First-principles data

We ran PBEsol on monoclinic GeSi2 in Cm and found that its unit cell dimension a is 20.26 angstrom, its length of lattice vector b is 3.906 angstrom and its lattice parameter c is 6.750 angstrom.
We ran PBEsol on Pt3PdSi4 in Pm and found that its unit cell dimension a is 5.556 angstrom, its length of lattice vector b is 3.590 angstrom and its lattice parameter c is 5.939 angstrom.
When a vanadium-for-tantalum substitution (next to 4 Fe and 4 Ta) in cubic FeTa3 in Fm-3m (1-in-24 replacement) is calculated with PBEsol, the DOS near EF (about ±0.4 eV) is 0.805 states/eV per atom.
When the (010) facet of orthorhombic ordered W0.75Mo0.25 in Cmmm (4.5-Å-thick slab) is calculated with WC, the calculated VBM–CBM gap is 0.00 eV.
When the (11-20) facet of hexagonal PtNi in P-6m2 (5.4-Å-thick slab) is calculated with vdW-DF-cx, the magnetic moment per atom is 0.53 Bohr magnetons per atom.
We ran PBE+D3 on a 2D sheet of monoclinic ordered Sb2S1.5Se1.5 in P2/m (3L) (remark: doubtful: the gap is so narrow that the bands may be inverted) and found that its CBM effective mass is 0.14 m_e.
We ran vdW-DF-cx on Ti substituting for Nb in Ba3MgNb2O9 in P-3m1 (25% Ti) (remark: doubtful: the cells may be in different spin or electronic states, so their differences needn't come from the stated change) and found that its calculated largest gap near EF is 2.723 eV.
We ran PBEsol on a neutral barium vacancy (site 1 of 2) in orthorhombic Ti3SrBa2O9 in Amm2 (calculated in a cell of 30 atoms) (remark: doubtful: the moment doesn't fit the electron count, so bands are partly filled on this k-mesh) and found that its total spin magnetic moment of the cell is 0.578 μ_B and its maximum local spin moment is 0.053 μ_B.
When monoclinic ordered Ga0.5ScAl0.5BN3 in Cm is calculated with PBE, the cell volume per atom is 10.3 Å^3/atom.
We ran PBE on a phosphorus-for-silicon substitution in rhombohedral ordered Ge0.8Si0.2 in R-3m (1-in-14 replacement) (remark: doubtful: it includes the strain energy of another functional's geometry) and found that its energy of substitution is 0.27 eV.
When tetragonal Hf4C3N in P4/mmm ((001) biaxial strain, ε∥ = +1.6%) is calculated with PBEsol, the DOS near EF (about ±0.4 eV) is 0.196 states/eV per atom.
When the (101) facet of tetragonal CoNb4Si in P4/mcc (7.7-Å-thick slab) is calculated with AM05 (remark: doubtful: it includes the strain energy of another functional's geometry), the γ_surf is 2.82 J m-2.
When trigonal AlB2P3 in P3m1 is calculated with HSEsol, the calculated VBM–CBM gap is 0.85 eV.
We ran revTPSS on a neutral W vacancy (next to 3 S and 3 Se) in W2S3Se in R3m (24-atom cell) (remark: doubtful: the moment doesn't fit the electron count, so bands are partly filled on this k-mesh) and found that its calculated E_LUMO − E_HOMO is 0.000 eV.
We ran PET-OMat-S (machine-learned potential) on a phosphorus-for-sulfur substitution (6-fold site) in orthorhombic FeCsS2 in Imm2 (1-in-16 replacement) (remark: doubtful) and found that its energy of substitution is 1.00 eV.
When rhombohedral AlZnScO4 in R3m is calculated with PBE, the CBM effective mass is 0.40 m_e.
We ran PBE+D3 on trigonal ordered ZnSe0.5Te0.5 in P3m1 (remark: doubtful: it includes the strain energy of another functional's geometry) and found that its formation enthalpy is -0.53 eV atom⁻¹.
We ran PW91 on a neutral iron vacancy in orthorhombic FeOF in Pmn2_1 (calculated in a cell of 24 atoms) and found that its total spin magnetic moment of the cell is 1.948 μ_B and its maximum local spin moment is 3.339 μ_B.
When As substituting for S in CuIn2PS2 in I-4m2 (25% As) is calculated with PBEsol, the unit cell dimension a is 4.017 angstrom, the lattice parameter c is 16.94 angstrom, the mean dopant–neighbour distance over the 4 closest atoms is 2.486 angstrom and the relative change in mean atomic volume is 2.143 %.
We ran PBEsol on Sn substituting for As in BaCu2As2 in I4/mmm (1 in 10) and found that its energy of substitution is 0.48 eV.
When orthorhombic SnNiTi2 in Ama2 is calculated with r2SCAN, the calculated VBM–CBM gap is 0.00 eV.
When a 2D sheet of trigonal ZrSSe in P3m1 (5L) is calculated with MACE-MPA-0+D3(BJ) (machine-learned potential), the cleavage energy Ecl is 0.45 J m-2.
When the (001) facet of tetragonal Li4NH in I4_1/a (9.8-Å-thick slab) is calculated with LDA, the γ_surf is 1.01 J m-2.
When the (001) surface of rock-salt ZnO in Fm-3m (10.8 Å film) is calculated with PBE+D3(BJ), the IP is 5.16 eV. In the lab, ZnO (P63mc) shows an ionisation energy of 7.82 eV (photothreshold).